Simulation summary

When an N dangling bond (backed by two Si) near the interface of nitrided SiO2 on Si0.75Ge0.25(110) strained to Si (0.3 Å into the amorphous SiO2 from interface 2, total charge 0, reaction: N• + H2 → N-H + H) is calculated with r2SCAN + transition-state theory with a kT/h prefactor (remark: one path at one site in one model; the released atom ends up bonded, not free; not checked against measurements), the base-10 logarithm of the reverse rate constant (s⁻¹) including zero-point energy at 125 °C is -2.9 and the base-10 logarithm of the reverse rate constant (s⁻¹) including zero-point energy at 400 °C is 3.8.
When polar orthorhombic (Pca21) Hf0.5Zr0.5O2 with Ge on 6.25% of the cation sites ((001) film at -2% biaxial strain, one quasi-random Hf15Zr15Ge2O64 cell, uniform polarization reversal with oxygen crossing the cation planes, through Pbcm) is calculated with HSE06 on r2SCAN+rVV10 geometries (remark: not checked against measurements), the ferroelectric switching energy barrier is 165.3 meV per formula unit.
When Al on Si's site in 4H-SiC (P63mc) (4H polytype, charge 0, spin 1/2, on the hexagonal site of Si, about C1 symmetry, nucleus: Si with 4 C at 1.85 to 1.90 Å, 1.85 Å from the atom with the most spin, mean of 2 alike) is calculated with HSE06 hybrid DFT (remark: the cell is far too small for this state; sensitive to the k-mesh), the atomic spin population (Voronoi partitioning) is 0.000 electrons, the site-projected net spin of s character (PAW sphere) is -0.001 electrons, the net p-electron spin within the atom's projector augmented-wave sphere is -0.002 electrons and the d contribution to the site's PAW-sphere spin magnetisation is 0.004 electrons.
We ran B3LYP-D4/C-PCM on aqueous SiF-O at a corner of the cage Si4O6, whose other corners bear H (before any attack on the bond shown by the dash) and found that its Si(central)–O(leaving) bond length is 1.638 angstrom.
When aqueous [Mn(NH3)(OH)(H2O)4]²⁺ (octahedral, quintet) is calculated with ωB97M-V/SMD//B3LYP-D4 with no outer waters, the Wiberg bond index (WBI) for Mn–N(ammonia) is 0.39, the Mn-OH bond order (Wiberg) is 0.76, the lowest Mn–OH2 Wiberg bond index is 0.16 and the max. WBI(Mn–OH2) is 0.25.
We ran r2SCAN on r2SCAN+rVV10 geometries on an O atom (bonded to H and C, and to Al of the surface) of intact adsorbed acetic acid on clean Al(111) (coverage 0.91 per nm²) and found that its ground-state Bader charge of O is -1.28 e, its final-state Bader charge of O, including the core-hole charge is -0.85 e and its adsorbate Bader electron gain in the core-hole state (overstates charge transfer) is 0.43.
We ran ωB97M-V//r2SCAN+rVV10 on benzaldehyde adsorbed on amorphous HfO2 with 6.7 OH per nm² (coverage 0.84 per nm², intact) (remark: not checked against measurements; one small patch, and a learned potential made the glass) and found that its adsorption energy, defined as E(adsorbate/surface) − E(surface) − E(free adsorbate) is -1.48 eV.
We ran DFT (PBEsol) on polar orthorhombic (Pca21) ZrO2 with Ta on 6.25% of the cation sites and N on 3.12% of the anion sites (stress-free, one quasi-random Zr30Ta2O62N2 cell, single domain, axis 1 the long one and 3 along the polarization as counted from fluorite) (remark: not checked against measurements) and found that its piezoelectric tensor component d33 is -2.1 pm/V, its piezoelectric tensor component d31 is -3.0 pm/V, its piezoelectric tensor component d32 is -3.1 pm/V, its piezoelectric tensor component d15 is -3.9 pm/V, its piezoelectric tensor component d24 is 10.1 pm/V and its film piezoelectric modulus d33,f under substrate clamping, along c is -4.02 pm/V.
When an O atom (bonded to 2 In and 2 Ga at 1.84 to 2.33 Å) in amorphous form of InGaZnO4 (defect-free, quenched sample 6) is calculated with LAK on r2SCAN geometries (remark: such values missed their lab check; a learned potential made the glass), the oxygen-17 quadrupolar coupling C_Q is -3.32 MHz.
When the gas-phase reaction Al(C2H5)2Cp → Al(C2H5)2 + Cp is calculated with a collision-limit estimate on CCSD(T)//PBE0-D3(BJ) with Lindemann falloff (remark: not checked against measurements), the common logarithm of an upper bound to k in s⁻¹ at 300 °C, N2 bath gas at 100 Pa is -10.7.
We ran optB88-vdW//rev-vdW-DF2 on the reaction Ru(C6H6)(chd)* → Ru(cyclo[CH2CHCHCHCHCH])(C6H6)* + H* on Ru(0001) precovered with 7.5 H per nm² (1.59 nm² cell, chd: 1,3-cyclohexadiene) (remark: the same calculation in rev-vdW-DF2 missed its lab check on clean surfaces' barriers) and found that its activation energy from the adsorbed reactant is 1.13 eV and its transition-state destabilisation relative to the clean surface, both energies referenced to the gas (positive = less stable) is 0.10 eV.
When the gas-phase reaction MoO2Br2 + cyclo[OSiH2OSiH2OSiH2] → MoO2(OSiH2OSiH2OSiH2Br)Br (second reactant: a molecular model of a siloxane ring of three Si; surface modeled: silica) is calculated with ωB97M-V//ωB97X-D3(BJ) (remark: not checked against measurements), the ΔH_r(T = 298 K) is -9.6 kJ/mol, the reaction Gibbs free energy (T = 100 °C, p = 1 bar) is 50.4 kJ/mol, the reaction Gibbs free energy (T = 200 °C, p = 1 bar) is 67.5 kJ/mol, the reaction Gibbs free energy (T = 300 °C, p = 1 bar) is 84.6 kJ/mol and the reaction Gibbs free energy (T = 400 °C, p = 1 bar) is 101.5 kJ/mol.
We ran ωB97X-D3(BJ) on an intermediate of the gas-phase abstraction NiCl2 + SiH3 → NiCl + SiH3Cl (doublet, with both the old and the new bonds) and found that its entropy change from the isolated reactants at 298 K and 1 bar is -133.2 J/(mol K), its Ni–Si distance for the extra bond between the two reactants is 2.73 angstrom, its Mayer bond order (MBO) of the additional Ni–Si bond linking the reactants is 0.19, its Hirshfeld charge of the first reactant fragment is -0.22 e and its fragment spin population of reactant 1 is 1.01.
We ran r2SCAN meta-GGA on the Si-terminated fluorite CoSi2(111) / 27.8 O atoms per nm² / Si-terminated fluorite CoSi2(111) junction (listed from the bottom up, close-packed rows parallel, the two leads aligned) (remark: this method missed its lab check; an idealized interface; the parted faces rebuild; a lower structure may exist) and found that its work of separation along the weakest cleavage plane is 1.04 J m-2.
When the F-43m phase of GaAs with Cd-for-Ga substitution at 6.25% of the Ga positions (doping level 1.4×10²¹ cm⁻³) (periodic array of neutral dopants, at the undoped r2SCAN lattice, no spin-orbit coupling) is calculated with r2SCAN meta-GGA (remark: the same calculation in HSE06 missed its lab check), the calculated Δ(E_C − E_V) of the pristine host with the same density p of jellium-compensated holes is 0.012 eV, the absorption-edge blueshift for the pristine host with as many holes and a uniform compensating background is 0.650 eV, the optical mass m_opt with the acceptors replaced by host atoms and jellium at the same hole count is 0.439 m_e and the unscreened plasma frequency ħω_p (undoped host, same hole density, compensating jellium) is 2.08 eV.
When substitutional fluorine on the oxygen site in monoclinic zirconium oxide (P21/c) (charge 0, spin 1/2, on the O site with 3 Zr at a mean 2.09 Å, about C1 symmetry, nucleus: Zr with 7 O at 2.03 to 2.29 Å, 3.95 Å from the atom with the most spin) is calculated with PBEsol on HSE06 geometries, the atomic spin population (Voronoi partitioning) is 0.035 electrons.
We ran rev-vdW-DF2 on the band of the Si-H stretch of SiH bonded to Ge and two Si (one mode per cell) at the reacting site after the step GeH4(g) → GeH3* + H* (at the two atoms of one dimer (bare Si and bare Ge)) on Si (001) (2×1 phase, H-capped elsewhere) (2.4 nm² cell) (remark: the product may have lower forms) and found that its average bond length for the stretching mode is 1.506 angstrom.
We ran r2SCAN on HSE06 geometries on a vacancy–boron defect pair (V_{Si}–B_{Ge}) in zinc-blende SiGe (F-43m) (an ordered alloy, charge -1, spin 1, about C3v symmetry, nucleus: Si with 4 Ge at 2.40 to 2.41 Å, 6.2 Å from the atom with the most spin, mean of 6 alike) (remark: the ground state is unsure) and found that its atomic spin population (Voronoi partitioning) is 0.019 electrons.
We ran B3LYP-D4/C-PCM on the fourth transition state in the aqueous cleavage of the Si-N bond of Si(NH2)2F-N(SiH3)2 (a cluster model of silicon nitride) by water (helped by H3PO4) (3 further explicit waters, etchant at 1 mol/L, associative path; at this point: Si-O forms) and found that its Si(central)–N(leaving) bond length is 1.741 angstrom, its imaginary frequency (absolute value) is 58 1/cm, its forming Si–O bond distance is 2.835 angstrom and its entering group–reaction centre–leaving group angle is 172 deg.
We ran HSE06 hybrid DFT on Zr on Si's site next to a vacancy of O in alpha-quartz SiO2 (P3221) (charge +1, spin 1/2, about C1 symmetry, nucleus: Zr with 3 O at 1.89 Å, part of the defect, 3.03 Å from the atom with the most spin) (remark: this charge is never the stable one; the isotropic part is numerically unsure by about 3 MHz; the isotropic part lacks core polarization) and found that its smallest-magnitude principal value of the ⁹¹Zr hyperfine tensor is -237 MHz, its A(⁹¹Zr) principal value (middle in magnitude) is -238 MHz and its ⁹¹Zr principal hyperfine coupling constant of largest magnitude is -310 MHz.
When the gas-phase dissociative electron attachment e⁻ + InCl3(NHMe2) → InCl2(NHMe2) + Cl⁻ is calculated with r2SCAN-D4//ωB97X-D3(BJ) (remark: not checked against measurements), the 0 K thermochemical limit for the reaction is 0.42 eV.
When a vacancy–vacancy defect pair (V_{Zn}–V_{O}) in wurtzite zinc monoxide (P63mc) (charge +1, spin 1/2, about C1 symmetry, nucleus: O with 4 Zn at 1.95 to 1.98 Å, 3.02 Å from the atom with the most spin) is calculated with r2SCAN on HSE06 geometries (remark: in a test radical the isotropic part was over 25% off the all-electron value), the isotropic hyperfine parameter a for ¹⁷O is -4.98 MHz and the axial component of the ¹⁷O hyperfine tensor, (A∥ − A_iso)/2 is -7.64 MHz.
We ran ωB97M-V//ωB97X-D3(BJ) on the gas-phase dissociative ionization e⁻ + WMe3 → WMe2 + CH3⁺ + 2 e⁻ (remark: not checked against measurements) and found that its 0 K thermochemical limit for the reaction is 12.76 eV.
When the [Cu(C2H3N)(H2O)5]²⁺ complex in water (octahedral, doublet, ligand bound by 1 N; ligand, in any protonation state: acetonitrile) is calculated with ωB97M-V/SMD//B3LYP-D4 with no outer waters, the HOMO eigenvalue is -11.195 eV, the E(LUMO) (may correspond to a diffuse state) is -1.202 eV, the continuum-model energy of solvation is -844.1 kJ/mol and the μ about the COM is 6.68 D.